formula, space group, theory, result, experiment
LaPdGa, "Pnma, no. 62", r2SCAN, density 8.03 g/cm3; energy above the convex hull of competing phases -27 meV/atom; cohesive energy (E_coh) 4.51 eV/atom; density of states at the Fermi level 0.45 per eV per atom, -
NiAs-type chromium(II) selenide, "P6₃/mmc, no. 194", r²SCAN+rVV10, density 5.72 g/cm3; energy above the convex hull of competing phases 42 meV/atom; cohesive energy (E_coh) 3.91 eV/atom; density of states at the Fermi level 0.31 per eV per atom, density = 6.1 g/cm³
Ba₃Y₄O₉, "R32, no. 155", PBE, density 5.46 g/cm3; energy above the convex hull of competing phases 16 meV/atom; cohesive energy (E_coh) 6.33 eV/atom, -
Cs₂CrTiCl₆, "C2/m, no. 12", r²SCAN+U, density 3.33 g/cm3, -
ZrNi₃H₄, "Pmn2₁, no. 31", r2SCAN, density 7.03 g/cm3; energy above the convex hull of competing phases 44 meV/atom; cohesive energy (E_coh) 3.89 eV/atom; density of states at the Fermi level 0.19 per eV per atom, -
(Cl2O)2(Br2), C2/m, r²SCAN+D4, density 2.67 g/cm3; energy above the convex hull of competing phases 243 meV/atom, -
Zn₂FeO₃, "Imm2, no. 44", r²SCAN+U, density 5.39 g/cm3; energy above the convex hull of competing phases 41 meV/atom, -
LiMoF₄, "P2₁/c, no. 14", r²SCAN+U, density 4.12 g/cm3, -
YAsSe, "P4/nmm, no. 129", r2SCAN, density 6.03 g/cm3; cohesive energy (E_coh) 4.81 eV/atom; density of states at the Fermi level 0.118 per eV per atom, -
strontium monosilicide, "Immm, no. 71", r2SCAN, density 3.43 g/cm3; cohesive energy (E_coh) 3.73 eV/atom, "SrSi (CrB type (CaSi isotype), Cmcm): density = 3.39 g/cm³ (single crystal)"
LiFe2Cr3O8, R3m, r²SCAN+U, density 4.64 g/cm3; energy above the convex hull of competing phases 11 meV/atom, -
K₅AuSb₂, "R3̄m, no. 166", r2SCAN, density 3.60 g/cm3; energy above the convex hull of competing phases -17 meV/atom; cohesive energy (E_coh) 2.20 eV/atom, -
iron(II) fluoride, "C2/m, no. 12", PBE+U, density 4.04 g/cm3, "FeF2 (rutile, P42/mnm): density = 4.28 g/cm³"
Cs4Pt2O, C2/m, r²SCAN+rVV10, density 7.91 g/cm3; energy above the convex hull of competing phases 200 meV/atom; cohesive energy (E_coh) 3.02 eV/atom, -
MnRuPt₈, "P4/m, no. 83", r2SCAN, density 19.02 g/cm3; energy above the convex hull of competing phases 58 meV/atom; cohesive energy (E_coh) 5.66 eV/atom; density of states at the Fermi level 1.21 per eV per atom, -
MnBe3, P4/mmm, r2SCAN, density 3.93 g/cm3; energy above the convex hull of competing phases 72 meV/atom; cohesive energy (E_coh) 3.77 eV/atom; density of states at the Fermi level 0.33 per eV per atom, -